Simulation summary

PET-OMAD-S (machine-learned potential) run on MgTaIr2 (P4/mmm, #123) finished: min. optical phonon freq. at Γ (imag. as negative) = 94.27 cm⁻¹
r2SCAN run on Al2SiTe (I-42d, #122) (remark: doubtful) finished: conduction-band effective mass = 0.34 m0
r2SCAN run on Bi3FeO (Pm-3m, #221) (remark: not the ground state) finished: computed band gap E_g = 0.00 eV
PBEsol+DMFT run on Ti2CO (P-3m1) finished: maximum long-time d-shell magnetic moment in the paramagnetic phase = 0.298 Bohr magnetons, largest unscreened (instantaneous) d-shell local moment = 1.555 Bohr magnetons, quasi-particle mass in units of the bare band mass = 1.309
PET-MAD-S 1.6 (machine-learned potential) run on CdHgSTe (Pmm2, #25), (001) in-plane biaxial strain of -0.8% finished: energy difference ΔE with respect to the unstrained lattice = 0.515 meV per atom, average of the two in-plane principal stresses (tension taken as positive) = -0.343 GPa
PBEsol run on NiCo2Pt (P4/mmm) finished: density of electronic states g(E) within roughly 0.2 eV on either side of the Fermi level = 1.037 states/eV per atom, average electron speed at the Fermi level = 3.529 10⁵ m/s, spin polarization near the Fermi level = -62.30 %, polycrystalline shear modulus in the Voigt-Reuss-Hill approximation = 123.8 GPa, Hill-averaged Young's modulus = 317.3 GPa, elastic stiffness constant C11 = 350.2 GPa
PBEsol run on YGaAl2N4 (Cm, #8) finished: E_f = -1.14 eV per atom
optB88-vdW run on ZrRhAl2 (P4/mmm) finished: min. optical phonon freq. at Γ (imag. as negative) = 120.1 cm⁻¹
MS-PBEl run on Li2CaOTe (P4/mmm, #123), keeping the Li2CaOSe lattice finished: computed band gap E_g = 1.92 eV
r2SCAN run on Pb6SiO8 (F-43m, #216) finished: hole conductivity effective mass (directional harmonic mean) = 2.171 m0, highest zone-center phonon frequency of the computed cell = 828.4 cm⁻¹
HSE06 run on KTlSn2Br6 (R3, #146) finished: average volume per atom = 40.7 Å³/atom
optB88-vdW run on MgHg2SSe2 (Immm, #71) (remark: doubtful: it includes the strain energy of another functional's geometry) finished: E_f = -0.47 eV per atom
r2SCAN run on Cd2OSe (Pnma, #62) finished: ρ_calc = 6.531 g cm⁻³, avg. NN distance r_NN = 2.304 Å, lattice constant a = 6.104 Å, b-axis lattice constant = 3.805 Å, lattice parameter c = 14.00 Å, ⟨d_NN⟩ (Se site, 5-fold coordination) = 2.776 Å
PBEsol run on Hf2V3Cr (R-3m, #166) finished: E_f = -0.03 eV per atom
PBEsol run on Ga2AlN2P (Imm2) finished: polycrystalline shear modulus in the Voigt-Reuss-Hill approximation = 78.66 GPa, Hill-averaged Young's modulus = 198.8 GPa, Hill-averaged Poisson ratio = 0.264, Vickers hardness (empirical model) = 11.88 GPa, v_L (polycrystal) = 7.333 km/s, isotropic aggregate V_S = 4.153 km/s
PBEsol run on KHfF5 (Immm, #71) (remark: doubtful) finished: conduction-band effective mass = 2.40 m0